Computed values

r2SCAN gives Ba3In2Al3 in #194 a bare Drude plasma energy of 2.43 eV, a minimum unscreened ħω_p over polarizations of 2.31 eV, a lowest-energy plasmon of 10.20 eV, a solar energy absorption of an opaque layer of 46 %, a visible light transmittance of a 10 nm film of 26 % and a hyperbolic bandwidth of 0.00 eV.
r2SCAN predicts that YMo3B7 in #62 has a bare Drude plasma energy of 2.85 eV, a minimum unscreened ħω_p over polarizations of 2.33 eV, a lowest-energy plasmon of 22.07 eV, a solar energy absorption of an opaque layer of 45 %, a visible light transmittance of a 10 nm film of 21 % and a hyperbolic bandwidth of 0.00 eV.